Computed values

GGA-PBEsol predicts that CaAlSnH (calcium aluminum tin hydride) in P3m1, trigonal has a bulk modulus of 46 GPa.
GGA-PBEsol gives LaAg₅ intermetallic in F4̄3m, cubic a bulk modulus of 96 GPa.
GGA-PBEsol gives Cd5MgS4Se2 in P-3m1 a bulk modulus of 78 GPa.
GGA-PBEsol gives Be2Si2P3As in C2 a bulk modulus of 94 GPa.
GGA-PBEsol predicts that NaK2Rb2F5 in C2/m has a bulk modulus of 30 GPa.
PET-OMat-S (machine-learned potential) predicts that ZrAuZnSn intermetallic in Pmmm, orthorhombic has a bulk modulus of 98 GPa.
r2SCAN meta-GGA gives ScZrBi intermetallic in P4/nmm, tetragonal a bulk modulus of 81 GPa.
GGA-PBEsol predicts that AlInNa₂Se₂S₂ in C2, monoclinic has a bulk modulus of 27 GPa.
PET-OMAD-S (machine-learned potential) gives HfZrZnIn intermetallic in I4/mmm, tetragonal a bulk modulus of 103 GPa.
GGA-PBEsol gives CuGaGe (copper gallium germanide) in F4̄3m, cubic a bulk modulus of 94 GPa.
PET-OMAD-S (machine-learned potential) gives AlB₂ (aluminum boride) in P6/mmm, hexagonal a bulk modulus of 185 GPa. In experiments on it, the bulk modulus is 170 GPa.
PET-OMat-S (machine-learned potential) gives LaRuC₂ (lanthanum ruthenium carbide) in Amm2, orthorhombic a bulk modulus of 135 GPa.
PET-OMAD-S (machine-learned potential) gives Ag8BC3 in Pm-3m a bulk modulus of 136 GPa.
PBEsol+SOC predicts that ScAgCsFrCl₆ in F4̄3m, cubic has a bulk modulus of 32 GPa.
GGA-PBEsol predicts that Zr₃TaN₄ (zirconium tantalum nitride) in Pmm2, orthorhombic has a bulk modulus of 287 GPa.
DFT-LDA predicts that K2AuSb in Cmcm has a bulk modulus of 23 GPa.